{"formula": "initially bare monoclinic HfO2(-111), after adding 10.7 HCl per nm²", "case": "one impact of a neutral 25 eV Ar atom, normal incidence, impact parameters 1.65 Å to Cl (1.4 Å deep) and 0.67 Å to H (4.0 Å deep), slab at 0 K, depth measured from the topmost host atom, positive inward", "xc": "r²SCAN molecular dynamics", "remark": "the total energy wasn't well conserved; one trajectory, not a mean", "kinetic energy of the slab (at 36.9 fs) [eV]": 0.16, "kinetic energy of the slab (at 42.9 fs) [eV]": 0.19, "kinetic energy of the slab (at 79.1 fs) [eV]": 5.45, "kinetic energy of the slab (at 183.7 fs) [eV]": 8.42, "kinetic energy of the slab (at 365.9 fs) [eV]": 7.52, "kinetic energy of the slab (at 504 fs) [eV]": 6.15}
{"formula": "amorphous Ga-Zn-O with Ga:Zn = 1:1", "case": "O atom (bonded to 2 Ga and 1 Zn; 2.50 Å from the defect) at interstitial H (charge -1; as H on metal; nearest metals Zn at 1.7 Å, Zn at 1.7 Å, Zn at 2.8 Å, Zn at 3.1 Å and Ga at 3.2 Å)", "xc": "r²SCAN", "remark": "such values missed their lab check; a learned potential made the glass; usually not the lowest form at this charge", "quadrupole coupling C_Q of ¹⁷O [MHz]": 5.47, "field-gradient asymmetry η": 0.44}
{"formula": "clean monoclinic ZrO2(-111) surface", "case": "band of the antisymmetric C-H stretch of CH3 bonded to Si (6 modes per cell) at the reacting site after the step SiMe3(NMe2) → SiMe3* + NMe2*, 1.3 nm² surface cell", "xc": "r²SCAN+rVV10", "remark": "such values missed their lab check in r2SCAN+rVV10; the product may have lower forms", "harmonic wavenumber of the band's lowest mode [cm-1]": 3077, "harmonic wavenumber of the band's highest mode [cm-1]": 3112}
{"formula": "reaction 31 Ni(EtCp)2(g) + 12 SiHCl3(g) + 167 H2(g) → Ni31Si12(s) + 217 C2H4(g) + 36 HCl(g)", "xc": "r²SCAN+rVV10//rev-vdW-DF2", "remark": "this method missed its lab check, putting depositions too far uphill", "electronic reaction energy [eV]": 60.37, "reaction free energy with each gas at 1 bar (200 °C) [eV]": 18.75, "reaction free energy with each gas at 1 bar (300 °C) [eV]": 6.94, "reaction free energy with each gas at 1 bar (400 °C) [eV]": -4.13}
{"formula": "Ga-substituted Si3Ge (P-4m2, 0.521% of Si atoms replaced, dopant density 1.9×10²⁰ cm⁻³)", "case": "ordered-alloy crystal, periodically repeated neutral dopant, C2v site next to 2 Si and 2 Ge, fixed undoped r2SCAN cell", "xc": "r²SCAN", "remark": "not checked against measurements; another form is close in energy, and other methods may prefer it", "mean nearest-neighbor distance of Ga [Å]": 2.401, "shortest nearest-neighbor distance of Ga [Å]": 2.386, "longest nearest-neighbor distance of Ga [Å]": 2.417, "displacement of Ga from the lattice site [Å]": 0.02, "mean nearest-neighbor distance of the replaced atom in the undoped host [Å]": 2.379, "mean linear lattice strain if the cell were freed [%]": 0.017}
{"formula": "ZnO in the sodium chloride structure with Na occupying 8.33% of the cation positions and 4.17% of the O positions left vacant to balance the charge", "case": "cell and ions relaxed to zero stress, single Zn44Na4O46 SQS cell", "xc": "HSE06 on r²SCAN+rVV10 geometries", "remark": "this method missed its lab check", "calculated band gap (counting any defect levels) [eV]": 2.4}
{"formula": "bare Al(111)", "case": "N atom (bonded to 2 C and Si, and to Al of the surface) of intact adsorbed SiMe2(NMe2)2, coverage 0.91 per nm²", "xc": "RPBE ΔSCF on r²SCAN+rVV10 geometries", "remark": "its lab check passed, but had no case like this; the hole is probably overscreened in this small cell", "core-level N 1s binding energy (from the Fermi level, calibrated to one measured line) [eV]": 400.03}
{"formula": "α-cristobalite SiO2(101) with a single-silanol density of 4.9 nm⁻²", "case": "gain peak (mostly the O-H stretch of weakly hydrogen-bonded OH bonded to Si) in the infrared difference spectrum (after less before, reacting groups only, field normal to the surface, 20 cm-1 line width) of the step O-H* + Hf(MeCp)2Me(OMe) → O-Hf(MeCp)2Me* + MeOH, 1.6 nm² surface cell", "xc": "r²SCAN+rVV10", "remark": "such values missed their lab check in r2SCAN+rVV10; the product may have lower forms", "harmonic wavenumber [cm-1]": 3739}
{"formula": "ordered Hf0.5Zr0.5O2", "sg": "Pc, No. 7", "case": "vacancy–aluminum complex (VO–AlZr), polar orthorhombic phase, Hf and Zr in alternate (001) planes, charge 0, spin 1/2, on the O site with 2 Hf and 2 Zr at a mean 2.19 Å, about C1 symmetry, nucleus: O with 2 Hf at 2.06 to 2.07 Å and 1 Zr at 2.17 Å, 5.12 Å from the atom with the most spin", "xc": "HSE06", "principal ¹⁷O hyperfine value (smallest in size) [MHz]": -6.25, "principal ¹⁷O hyperfine value (middle in size) [MHz]": -6.31, "principal ¹⁷O hyperfine value (largest in size) [MHz]": -11.6, "core-polarization part of the isotropic ¹⁷O hyperfine coupling [MHz]": 1.23}
{"formula": "the gas-phase reaction Sc(OMe)3 → ScH(OMe)2 + HCHO", "xc": "transition-state theory on ωB97M-V//PBE0-D3(BJ)", "remark": "not checked against measurements; the saddle lies below the separated products", "log10 of the high-pressure rate constant in s⁻¹ (200 °C)": -10.6, "log10 of the high-pressure rate constant in s⁻¹ (300 °C)": -5.5, "log10 of the high-pressure rate constant in s⁻¹ (400 °C)": -1.9}
{"formula": "bare β-Si3N4 (10-10) surface", "case": "surface Si atom (bonded to 3 N, and to P of the adsorbate; 0.2 Å above the adsorbate-free surface's top heavy atom) beside intact adsorbed PH3, adsorbed at an areal density of 0.76/nm²", "xc": "HSE06 ΔSCF on r²SCAN+rVV10 geometries", "remark": "its lab check passed, but had no case like this", "core-level Si 2p3/2 binding energy (from the vacuum level of the adsorbate-free surface, calibrated to one measured line) [eV]": 108.15, "core-level Si 2p3/2 binding-energy shift (relative to the substrate's own line) [eV]": 0.71}
{"formula": "amorphous multicomponent oxide with In, Ga and Zn cations in a mole ratio of 2:1:2", "case": "O atom (bonded to 1 In, 1 Ga and 2 Zn at 1.84 to 2.39 Å), pristine, quenched model 6", "xc": "LAK on r²SCAN geometries", "remark": "such values missed their lab check; a learned potential made the glass", "quadrupole coupling C_Q of ¹⁷O [MHz]": 4.11}
{"formula": "excess Re atom in non-crystalline W2C", "case": "relaxed from the largest voids, site-averaged", "xc": "r²SCAN", "remark": "a learned potential made the glass", "Bader charge of Re (at rest) [e]": 0.05, "Bader volume of Re (at rest) [Å³]": 15.1, "magnetic moment of Re (at rest) [μB]": 0, "distance from Re to its nearest atom (at rest) [Å]": 2.06}
{"formula": "perovskite superlattice with SrZrO3 and BaZrO3 layered parallel to the (110) plane", "case": "P42mc phase, stress-free 1/1 cation-layer sequence, a ≤ b along the pseudocubic axes", "xc": "LDA", "remark": "not checked against measurements", "lattice constant a [Å]": 4.103, "lattice constant b [Å]": 4.103, "lattice constant c [Å]": 4.106, "volume per formula unit [Å³]": 69.11, "mean bond angle at the anions that join octahedra [degrees]": 160.5}
{"formula": "dissociation of adsorbed CH3CH2OH into adsorbed CH3CHOH and H on O-precovered Ru(0001) (9.8 O atoms per nm²)", "case": "supercell area of 1.02 nm²", "xc": "rev-vdW-DF2", "remark": "this method missed its lab check on clean surfaces' barriers; the barrier may be too high, as the path starts above the reactants' lowest state; any barrier to entering the layer is left out", "energy of the transition state relative to the gas-phase reactant [eV]": 0.03}
{"formula": "SiC", "sg": "P63mc", "case": "recoiling C atom, 4H polytype, on one of the polytype's inequivalent sites, bonded to 4 Si, 192-atom cell at 0 K, kicked about 3° off [0001], 68° from pointing at a bonded neighbour, on a line that passes 0.2 Å from the Si atom 3.1 Å ahead, one trajectory after a recoil of 97.2 eV", "xc": "PBEsol on r²SCAN geometries", "remark": "not checked against measurements", "energy stored in the relaxed damage [eV]": 16.22}
{"formula": "ZrO2:Eu (Pca2₁, 12.5% cation-site substitution, 3.12% of O sites vacant for charge balance)", "case": "0 GPa, Zr28Eu4O62 quasirandom supercell, single configuration, single domain, 1-axis on the long axis, 3-axis on the polarization vector as defined from cubic fluorite", "xc": "r²SCAN+rVV10", "remark": "not checked against measurements; a more distorted form of the stress-free polar phase is lower", "piezoelectric constant e31 [C/m²]": -0.06, "piezoelectric constant e32 [C/m²]": -1.15, "piezoelectric constant e15 [C/m²]": 0.04, "piezoelectric constant e24 [C/m²]": 0.85}
{"formula": "Ti-substituted Hf0.5Zr0.5O2 with the tetragonal P42/nmc structure and an Ti cation fraction of 12.5%", "case": "-2% biaxial strain relative to the polar phase's (111) plane, lowest-energy orientation for this phase, one Hf14Zr14Ti4O64 SQS cell", "xc": "LDA", "remark": "not checked against measurements; the tetragonal cell is distorted, and is tetragonal only on average", "shortest edge of the pseudocubic cell [Å]": 4.995, "middle edge of the pseudocubic cell [Å]": 5.005, "longest edge of the pseudocubic cell [Å]": 5.128}
{"formula": "In on P's site near the interface of pseudomorphic In0.5Ga0.5As on InP(001)", "case": "8.1 Å into the InP from interface 1, at a site bonded to 4 In", "xc": "HSE06", "remark": "one site in one model", "net spin moment (charge state +2) [μB]": 0.00, "length of the In atom's shortest bond, to In (charge state +2) [Å]": 2.732, "intrinsic atomic orbital (IAO) charge of the In atom (charge state +2) [e]": 0.13}
{"formula": "bare wurtzite ZnO(10-10)", "case": "ordered monolayer of C6H6O (R-OH → RO* + H*, R = phenyl, H* on a surface anion), molecular coverage 3.98 nm⁻², 2 per periodic cell", "xc": "rev-vdW-DF2", "remark": "this kind of calculation missed its lab check", "monolayer thickness (from the uncoated surface's top atom to the molecules', not counting H) [Å]": 4.4}
{"formula": "amorphous Ga-Zn-O with Ga:Zn = 1:5", "case": "Zn atom (with a share of the trapped electrons; neighbours O at 1.96, 2.05 and 2.19 Å; nearest metal Zn at 2.64 Å; 1.65 Å from the defect) at an O vacancy (charge 0; the missing O was bonded to 4 Zn; nearest metals Zn at 1.6 Å, Zn at 1.7 Å, Zn at 1.7 Å, Zn at 2.0 Å and Zn at 3.1 Å)", "xc": "r²SCAN", "remark": "a learned potential made the glass", "gain of s electrons in the atom's sphere (relative to the same atom without the defect)": 0.05}
{"formula": "In2O3 in the amorphous state", "case": "O atom (bonded to 4 In at 2.13 to 2.46 Å), pristine, quenched model 7", "xc": "LAK on r²SCAN geometries", "remark": "such values missed their lab check; a learned potential made the glass; the sign means little, as η is near 1", "quadrupole coupling C_Q of ¹⁷O [MHz]": -1.98}
{"formula": "antipolar orthorhombic Pbca Hf0.25Zr0.75O2 with an aluminum cation fraction of 12.5% and a compensating oxygen-vacancy concentration of 3.12% of O sites", "case": "cell and ions relaxed to zero stress, single Zr21Hf7Al4O62 SQS cell", "xc": "r²SCAN+rVV10", "volume per cation site [Å³]": 32.65}
{"formula": "Si-O bond breaking by HF2⁻(aq) in SiO2 modeled as a SiF3-OSiH3 cluster", "case": "1 extra explicit H2O, 1 M etchant, associative mechanism", "xc": "LC-ωPBE-D3(BJ)/SMD//B3LYP-D4", "remark": "this method missed its lab check; with so few waters the barrier may be far off", "Gibbs energy barrier at 25 °C (largest rise from the reactants or any minimum reached first) [kJ/mol]": 32.3, "log10 of the Eyring rate per bond in s⁻¹ (25 °C, 1 mol/L of etchant)": 7.1}